Computed values

Within r²SCAN with spin–orbit coupling, Fr3IF2 (Immm, #71) is found to have a spin splitting ΔE_VB of 0.00 meV, a valence-band spin-splitting coefficient α of 0.00 eV Å, a spin splitting Δ_CB of 0.00 meV and a conduction-band spin-splitting constant α of 0.00 eV Å. MgSiO3 perovskite was studied in r²SCAN with spin–orbit coupling, where its spin splitting ΔE_VB equals 0.00 meV, its valence-band spin-splitting coefficient α equals 0.00 eV Å, its spin splitting Δ_CB equals 0.00 meV and its conduction-band spin-splitting constant α equals 0.00 eV Å. Within r²SCAN with spin–orbit coupling, LuSAt (Pmmn) is found to have a spin splitting ΔE_VB of 0.00 meV, a valence-band spin-splitting coefficient α of 0.00 eV Å, a spin splitting Δ_CB of 0.00 meV and a conduction-band spin-splitting constant α of 0.00 eV Å. Within r²SCAN with spin–orbit coupling, Cs6H2Br3Cl (C2/m, #12) is found to have a spin splitting ΔE_VB of 0.00 meV, a valence-band spin-splitting coefficient α of 0.00 eV Å, a spin splitting Δ_CB of 0.00 meV and a conduction-band spin-splitting constant α of 0.00 eV Å. Within r²SCAN with spin–orbit coupling, Na3Ag2Br5 (I4/mmm) is found to have a spin splitting ΔE_VB of 0.00 meV, a valence-band spin-splitting coefficient α of 0.00 eV Å, a spin splitting Δ_CB of 0.00 meV and a conduction-band spin-splitting constant α of 0.00 eV Å. Rb4TlLa3O8 (R-3m, #166) was studied in r²SCAN with spin–orbit coupling, where its spin splitting ΔE_VB equals 0.00 meV, its valence-band spin-splitting coefficient α equals 0.00 eV Å, its spin splitting Δ_CB equals 0.00 meV and its conduction-band spin-splitting constant α equals 0.00 eV Å. Within r²SCAN with spin–orbit coupling, TlHSO4 (P21/m, #11) is found to have a spin splitting ΔE_VB of 0.00 meV, a valence-band spin-splitting coefficient α of 0.00 eV Å, a spin splitting Δ_CB of 0.00 meV and a conduction-band spin-splitting constant α of 0.00 eV Å. Within r²SCAN with spin–orbit coupling, C16H12CdN6S4 (P21/c, #14) is found to have a spin splitting ΔE_VB of 0.00 meV, a valence-band spin-splitting coefficient α of 0.00 eV Å, a spin splitting Δ_CB of 0.00 meV and a conduction-band spin-splitting constant α of 0.00 eV Å. Within r²SCAN with spin–orbit coupling, C14H15BrO3 (P21, #4) is found to have a spin splitting ΔE_VB of 0.00 meV and a spin splitting Δ_CB of 0.00 meV. Tl2BaThSe4 (P2/m, #10) was studied in r²SCAN with spin–orbit coupling, where its spin splitting ΔE_VB equals 0.00 meV, its valence-band spin-splitting coefficient α equals 0.00 eV Å, its spin splitting Δ_CB equals 0.00 meV and its conduction-band spin-splitting constant α equals 0.00 eV Å. Within r²SCAN with spin–orbit coupling, C15H19NO5 (P-1, #2) is found to have a spin splitting ΔE_VB of 0.00 meV, a valence-band spin-splitting coefficient α of 0.00 eV Å, a spin splitting Δ_CB of 0.00 meV and a conduction-band spin-splitting constant α of 0.00 eV Å. Within r²SCAN with spin–orbit coupling, KTl2PaF8 (I-4m2, #119) is found to have a spin splitting ΔE_VB of 7 meV and a spin splitting Δ_CB of 0.00 meV. Within r²SCAN with spin–orbit coupling, KNaSe5 (Cm, #8) is found to have a spin splitting ΔE_VB of 0.00 meV, a valence-band spin-splitting coefficient α of 0.07 eV Å and a spin splitting Δ_CB of 21 meV. SiAsSe (Pnna, #52) was studied in r²SCAN with spin–orbit coupling, where its spin splitting ΔE_VB equals 0.00 meV, its valence-band spin-splitting coefficient α equals 0.00 eV Å, its spin splitting Δ_CB equals 0.00 meV and its conduction-band spin-splitting constant α equals 0.00 eV Å. Within r²SCAN with spin–orbit coupling, Cs8Ga5H15 (Fd-3, #203) is found to have a spin splitting ΔE_VB of 0.00 meV, a valence-band spin-splitting coefficient α of 0.00 eV Å, a spin splitting Δ_CB of 0.00 meV and a conduction-band spin-splitting constant α of 0.00 eV Å. Within r²SCAN with spin–orbit coupling, AuAlTe2 (I-42m, #121) is found to have a spin splitting ΔE_VB of 35 meV, a spin splitting Δ_CB of 6 meV and a conduction-band spin-splitting constant α of 0.30 eV Å. Within r²SCAN with spin–orbit coupling, BiMgTaO5 (P21/c) is found to have a spin splitting ΔE_VB of 0.00 meV, a valence-band spin-splitting coefficient α of 0.00 eV Å, a spin splitting Δ_CB of 0.00 meV and a conduction-band spin-splitting constant α of 0.00 eV Å. CuNBr (P21/c, #14) was studied in r²SCAN with spin–orbit coupling, where its spin splitting ΔE_VB equals 0.00 meV, its valence-band spin-splitting coefficient α equals 0.00 eV Å, its spin splitting Δ_CB equals 0.00 meV and its conduction-band spin-splitting constant α equals 0.00 eV Å. Ga5P3Te2S (Pmm2) was studied in r²SCAN with spin–orbit coupling, where its spin splitting ΔE_VB equals 0.00 meV, its valence-band spin-splitting coefficient α equals 0.19 eV Å, its spin splitting Δ_CB equals 0.00 meV and its conduction-band spin-splitting constant α equals 0.20 eV Å. RbKPdS2 (Imm2, #44) was studied in r²SCAN with spin–orbit coupling, where its spin splitting ΔE_VB equals 14 meV and its spin splitting Δ_CB equals 4 meV. Within r²SCAN with spin–orbit coupling, NH4B3O5 (C2/c) is found to have a spin splitting ΔE_VB of 0.00 meV, a valence-band spin-splitting coefficient α of 0.00 eV Å, a spin splitting Δ_CB of 0.00 meV and a conduction-band spin-splitting constant α of 0.00 eV Å. Ca(SH)Br (P63mc, #186) was studied in r²SCAN with spin–orbit coupling, where its spin splitting ΔE_VB equals 0.00 meV and its spin splitting Δ_CB equals 0.00 meV. Within r²SCAN with spin–orbit coupling, Ca4Al6O13 (I-43m) is found to have a spin splitting ΔE_VB of 0.00 meV and a spin splitting Δ_CB of 0.00 meV. Within r²SCAN with spin–orbit coupling, SrMgCr2O8 (P-3m1, #164) is found to have a spin splitting ΔE_VB of 0.00 meV, a valence-band spin-splitting coefficient α of 0.00 eV Å, a spin splitting Δ_CB of 0.00 meV and a conduction-band spin-splitting constant α of 0.00 eV Å.